Crystal	Space group	expt.	Method	Remark	Result
Cd1 Li2 O4 Si1	Pmn2<sub>1</sub>, #31	-	DFT-HSE06	-	electronic permittivity 2.93; refractive index 1.71; birefringence 0.064; reflectance below the gap 0.069; electronic polarisability 8.17 Å³ per formula unit
Be3 K4 O5	C2/c, #15	-	DFT-r2SCAN	-	electronic permittivity 2.56; ionic permittivity 5.19; refractive index 1.60; birefringence 0.014; reflectance below the gap 0.053; electronic polarisability 14.3 Å³ per formula unit
Ca1 Cr1 Mg2 N4	Pmn2<sub>1</sub>, #31	-	DFT-r2SCAN	-	electronic permittivity 5.43; ionic permittivity 6.14; refractive index 2.33; birefringence 0.059; reflectance below the gap 0.160; electronic polarisability 14.9 Å³ per formula unit
Ba3RuO6	C2/m	-	DFT-HSE06	-	electronic permittivity 5.03; refractive index 2.24; birefringence 0.086; reflectance below the gap 0.147; electronic polarisability 22.8 Å³ per formula unit
Ba1 Cu1 Gd1 Se3	Cmcm, #63	-	r2SCAN+rVV10 and PBEsol	-	electronic permittivity 8.06; ionic permittivity 7.44; refractive index 2.84; birefringence 0.238; reflectance below the gap 0.229; electronic polarisability 25.9 Å³ per formula unit
ZnNiCr4S8	F-43m	-	r2SCAN and HSE06	-	electronic permittivity 8.22; ionic permittivity 3.14; refractive index 2.87; birefringence 0.000; reflectance below the gap 0.233; electronic polarisability 41.3 Å³ per formula unit
Cu2O(SO4)	C2/m	refractive index = 1.715 (dolerophanite, at 589 nm, least principal value)	DFT-HSE06	-	electronic permittivity 3.21; refractive index 1.79; birefringence 0.130; reflectance below the gap 0.080; electronic polarisability 9.65 Å³ per formula unit
Ca6 O8 Pd1	Fm-3m, #225	-	DFT-HSE06	-	electronic permittivity 3.65; refractive index 1.91; birefringence 0.000; reflectance below the gap 0.098; electronic polarisability 23.5 Å³ per formula unit
Bi2 Ca1 O6 Ti1	R3, #146	-	DFT-r2SCAN	-	electronic permittivity 5.59; ionic permittivity 29.4; refractive index 2.37; birefringence 0.132; reflectance below the gap 0.165; electronic polarisability 20.3 Å³ per formula unit
francisite (BiCu<sub>3</sub>O<sub>2</sub>(SeO<sub>3</sub>)<sub>2</sub>Cl)	-	-	r2SCAN+rVV10 and HSE06	-	electronic permittivity 3.97; refractive index 1.99; birefringence 0.090; reflectance below the gap 0.110; electronic polarisability 25.9 Å³ per formula unit; highest polar longitudinal frequency 835 cm-1
In1 La1 O1 Se2	P4/nmm, #129	-	DFT-r2SCAN	has imaginary modes	electronic permittivity 7.60; refractive index 2.76; birefringence 0.053; reflectance below the gap 0.219; electronic polarisability 18.9 Å³ per formula unit; highest polar longitudinal frequency 520 cm-1
sodium octafluoroprotactinate(V)	I4/mmm, #139	-	DFT-r2SCAN	-	electronic permittivity 2.19; ionic permittivity 3.94; refractive index 1.48; birefringence 0.011; reflectance below the gap 0.038; electronic polarisability 10.8 Å³ per formula unit